Calculated properties

Al at the coincidence-site interface formed by Ru(0001) and WC-structure TaN(0001) with N termination, most stable site, one solute atom per 1.01 nm², matched at 16:13 surface cells, rotated by 13.9°, TaN strained by 2.2% and 2.2% by r2SCAN meta-GGA (remark: an idealized interface, with no sites tried inside the TaN) => closest Al-N separation at the solute atom 2.01 Å, closest Al-Ru separation at the solute atom 2.66 Å, net Bader charge of the Al solute 2.12 e, atomic magnetic moment of the Al solute, Hirshfeld partitioning 0.00 Bohr magnetons, Voronoi cell volume of the Al solute 12.7 Å³